Calculated properties

compound  method  remark  result
one molecule of CH4 on a freestanding graphene monolayer missing one six-membered ring, with one hydrogen atom on each of the 6 pore-edge atoms  transition-state theory on RPBE-D3(0) on r2SCAN+rVV10 geometries  not checked against measurements; rough, by a factor of ten or more; no tunnelling  log10 of the number of permeation-barrier crossings per pore per second from feed gas at 1 bar and 25 °C -41.2; log10 of the number of permeation-barrier crossings per pore per second from feed gas at 1 bar and 400 °C -15.6
one CH4 molecule on free-standing monolayer h-BN with a triangular nine-atom hole (six B and three N) whose 9 rim atoms each carry one H  transition-state theory on rev-vdW-DF2 on r2SCAN+rVV10 geometries  not checked against measurements; rough, by a factor of ten or more; no tunnelling  log10 of the number of permeation-barrier crossings per pore per second from feed gas at 1 bar and 25 °C 4.3; log10 of the number of permeation-barrier crossings per pore per second from feed gas at 1 bar and 400 °C 5.8
one Kr atom on free-standing monolayer h-BN with a four-atom hole (one N and its three neighbours) whose 6 rim atoms are replaced by O  transition-state theory on HSE06-D3(BJ) on r2SCAN+rVV10 geometries  not checked against measurements; rough, by a factor of ten or more; no tunnelling  log10 of the number of permeation-barrier crossings per pore per second from feed gas at 1 bar and 25 °C -30.0; log10 of the number of permeation-barrier crossings per pore per second from feed gas at 1 bar and 400 °C -10.1
one Br atom on free-standing monolayer h-BN with a four-atom hole (one N and its three neighbours) whose 6 rim atoms are replaced by O  transition-state theory on RPBE-D3(0) on r2SCAN+rVV10 geometries  not checked against measurements; the atom probably desorbs more easily than it passes; rough, by a factor of ten or more; no tunnelling  log10 of the rate constant in s⁻¹ for crossing the barrier through the sheet from the landing site at 25 °C -21.9; log10 of the rate constant in s⁻¹ for crossing the barrier through the sheet from the landing site at 400 °C -3.5
single Ar atom on a pristine freestanding 1H-MoS2 monolayer  transition-state theory on r2SCAN+rVV10  not checked against measurements; rough, by a factor of ten or more; no tunnelling  log10 of the number of permeation-barrier crossings per pore per second from feed gas at 1 bar and 25 °C -220.8; decadic logarithm of the pre-exponential factor for sheet penetration (s⁻¹ per opening, free-gas reference at 1 bar, 25 °C) 4.9; log10 of the number of permeation-barrier crossings per pore per second from feed gas at 1 bar and 400 °C -94.8; decadic logarithm of the pre-exponential factor for sheet penetration (s⁻¹ per opening, free-gas reference at 1 bar, 400 °C) 5.2